HfCoSn (space group F4̄3m) | r²SCAN | density: 10.40 g/cm³ | energy above competing phases: 38 meV/atom | cohesive energy: 5.14 eV/atom | states at Fermi level: 1.04 per eV per atom
Ba₂ZnBi₂ (space group Ibam) | r²SCAN | density: 6.62 g/cm³ | energy above competing phases: -49 meV/atom | cohesive energy: 2.96 eV/atom
potassium hydrogen carbonate (space group P1̄) | r2SCAN+rVV10 | density: 2.28 g/cm³ | cohesive energy: 4.92 eV/atom
iron(II) chloride (space group R3̄m) | r2SCAN+rVV10 | density: 3.32 g/cm³ | energy above competing phases: -96 meV/atom | cohesive energy: 3.66 eV/atom; vs experimental value: density 3.16 g/cm³ (lawrencite, specific gravity), cohesive energy 3.47 eV per atom (heats of formation)
ordered W₀.₅Mo₀.₅F₃ (space group P4/mmm) | r2SCAN+U | density: 4.67 g/cm³ | energy above competing phases: 30 meV/atom
Cs2MoO4 (space group P-3m1) | PBE | density: 3.98 g/cm³ | energy above competing phases: 13 meV/atom | cohesive energy: 5.03 eV/atom; vs experimental value: Cs2MoO4 (orthorhombic, Pnma): density 4.38 g/cm³ (298 K)
thorium diselenide (space group P6̄2m) | r2SCAN+rVV10 | density: 8.54 g/cm³ | energy above competing phases: 7 meV/atom | cohesive energy: 5.95 eV/atom; vs experimental value: ThSe2 (PbCl2 type, Pnma): density 8.5 g/cm³ (X-ray density, X-ray diffraction)
LaGeBi (space group Cmcm) | r²SCAN | density: 8.09 g/cm³ | energy above competing phases: 53 meV/atom | cohesive energy: 4.19 eV/atom | states at Fermi level: 0.29 per eV per atom
LiSn3 (space group Pm-3m) | r²SCAN | density: 6.13 g/cm³ | energy above competing phases: 110 meV/atom | cohesive energy: 2.89 eV/atom | states at Fermi level: 0.49 per eV per atom
ordered Cs₀.₅Li₀.₅F (space group Ima2) | r²SCAN | density: 4.22 g/cm³ | energy above competing phases: 62 meV/atom | cohesive energy: 3.96 eV/atom
Co₂BiTe (space group P6̄m2) | r²SCAN | density: 9.74 g/cm³ | cohesive energy: 3.40 eV/atom | states at Fermi level: 0.499 per eV per atom
Na₇Mn₂Cl₈F₃ (space group R3̄m) | r2SCAN+U | density: 2.49 g/cm³